Calculated properties

At the RPBE//r2SCAN+rVV10 level, the reaction H2S → SH* + H* (dissociative adsorption) on clean Ge(100)-p(2×2) with buckled dimers (1.28 nm² surface cell) (remark: not checked against measurements) shows a binding energy before reaction (negative if bound) of -0.25 eV, a reaction energy ΔE, separated reactants → product of -0.84 eV and a reaction energy relative to the separated reactants, product at the best site found of -1.02 eV.
At the r2SCAN+rVV10 level, one H2O molecule in glassy MgAl2O4 (at rest in the lowest-energy site of one cell, centered 1.96 Å from the nearest atom of the pristine glass, shortest contact H–O 1.49 Å) (remark: a learned potential made the glass; for the intact gas, which may also react with the glass) shows an overall charge on the molecule by Bader partitioning of -0.07 e, a greatest distance between bonded atoms of the molecule of 1.007 Å, a maximum host-atom displacement of 0.40 Å and a glass strain energy of 1.00 eV.
At the r2SCAN + T-matrix and Boltzmann transport level, K incorporated on the Si sublattice in 4H-SiC (4H structure, k site of the Si sublattice, defect charge +1, 2 unpaired spins, 1E20 defects/cm3, scattering by free electrons and holes omitted, mean over crystal directions) (remark: this method missed its lab check on dopants that give free carriers; the defect's scattering is probably a little low; leaves out scattering by the defect's spin or reorientation) shows a phonon thermal conductivity kph at 300 K for a Casimir length of 20 nm of 23.8 W/(m·K), a phonon thermal conductivity kph at 300 K for a Casimir length of 100 nm of 48.5 W/(m·K) and a phonon thermal conductivity kph at 300 K for a Casimir length of 1000 nm of 79.9 W/(m·K).
At the HSE06//r2SCAN+rVV10 level, the removal of one surface atom as H2O(g) on initially clean amorphous InGaZnO4 after adsorption of 7.7 HBr/nm² (1.16 nm² surface cell) (remark: not checked against measurements; a rebuilt layer, which a real surface needn't reach; an upper bound; one patch of a glass that a learned potential made) shows a lowest-energy removal cost among the sites examined, any ligands taken off the surface of 0.67 eV.